formula & space group & theory & remark & formation energy per atom [eV per atom] \\
\hline
Sn$_{2}$SiGe$_{3}$Se$_{12}$ & P1, No. 1 & LDA & doubtful: it includes the strain energy of another functional's geometry & -0.19 \\
Cs2Li4ReO6 & P-3m1 & PBEsol & - & -1.72 \\
YCuS$_{2}$ & C2/m, No. 12 & LDA & doubtful: it includes the strain energy of another functional's geometry & -1.51 \\
MgHfN2 & I41/amd & PBEsol & - & -1.56 \\
Sr$_{2}$MgAsPO$_{8}$ & R3m, No. 160 & PBEsol & - & -2.41 \\
TaMnCoAl & F-43m & PBEsol & - & -0.42 \\
TiTa$_{3}$Co$_{7}$Cu & P3m1, No. 156 & PET-OMat-S (machine-learned potential) & - & -0.19 \\
C26H12Cl4GaSe14 & P21/m & PET-OMAD-S (machine-learned potential) & doubtful: it includes the strain energy of another functional's geometry & 0.16 \\